Calculated properties

transition-state theory on ωB97M-V//r²SCAN+rVV10 gives MoF6 adsorbed on chlorinated monoclinic HfO2(-111), with 2.3 terminal Cl and 6.9 bridging Cl per nm² (1.31 nm² cell) (remark: not checked against measurements; includes the strain of a crowded layer) a log10(k_des/s⁻¹) for molecular desorption at 150 °C of 12.6.
transition-state theory on optB88-vdW//r²SCAN+rVV10 gives the reaction Ru(EtCp)2 → C14H17Ru* + H* (by C-H scission; Ru(EtCp)2 = bis(ethylcyclopentadienyl)ruthenium) at a full inhibitor layer of butanethiol (bound by BuSH → C4H9S* + ½ H2; 6.1 per nm²) on bare W(110) (1.48 nm² cell, gas at 10 Pa) (remark: not checked against measurements; from a constrained structure, not a true saddle; with estimated vibrations) an Arrhenius activation energy Ea with the adsorbed state as initial state, T = 250 °C of 5.85 eV, a log k (base 10, k in s⁻¹) for the surface reaction from the adsorbed state at 250 °C of -43.8 and a lg of the reactive collision probability at the surface at 250 °C of -57.2.
r²SCAN+rVV10 predicts that the reaction [C6H6N]* + RuCpEt(CO)2 → Et* + [C6H6N]Ru(C5H5)(CO)2 (RuCpEt(CO)2 = dicarbonyl(cyclopentadienyl)(ethyl)ruthenium) at a full inhibitor layer of aniline (bound by aniline → C6H6N* + ½ H2; 5.4 per nm²), less one molecule per cell, on clean Cu(111) surface (1.48 nm² of surface per supercell) (remark: not checked against measurements; a lower path may exist; a surface atom is drawn up, over an unknown barrier; from a constrained structure, not a true saddle) has an ETS relative to the separated reactants of 3.91 eV and an activation energy from the adsorbed state of 4.48 eV.
transition-state theory on ωB97M-V//r²SCAN+rVV10 gives the reaction C5H13O3Si* + H* → C5H14O3Si at a full inhibitor layer of trimethoxy(propyl)silane (bound by Si(nPr)(OMe)3 + H* → SiC5H13O2* + CH4O; 2.0 per nm²) on amorphous WO3 with 4.1 OH per nm² (a model of tungsten's native oxide) (1.46 nm² cell) (remark: r2SCAN+rVV10 missed its lab check on layers' densities and losses; one patch of a glass that a learned potential made; the reference surface relaxed to a lower form) a forward Arrhenius activation energy at 250 °C of 2.03 eV, a log10 of the forward reaction rate constant in s⁻¹, T = 250 °C of -6.9 and a log10(k_rev/s⁻¹) at 250 °C of 1.0.